* amorphous Ga-Zn-O with Ga:Zn = 1:5, Zn atom (bonded to 4 O; 3.95 Å from the defect) at an O vacancy holding two H (charge +2; as one H on metal and a hydroxyl; the missing O was bonded to 1 Ga and 3 Zn; nearest metals Ga at 1.7 Å, Zn at 2.1 Å, Zn at 2.1 Å, Zn at 2.3 Å and Zn at 3.4 Å): HSE06 on r2SCAN geometries (remark: such values missed their lab check; a learned potential made the glass) C_Q(⁶⁷Zn) -21.6 MHz
* amorphous In-Zn-O with In:Zn = 1:5, Zn atom (bonded to 4 O at 1.94 to 2.01 Å) (the lower in coupling of 2 such), defect-free, quenched sample 6: r²SCAN (remark: such values missed their lab check; a learned potential made the glass; the sign means little, as η is near 1) C_Q(⁶⁷Zn) -12.3 MHz, asymmetry ηQ of the quadrupole coupling tensor 0.97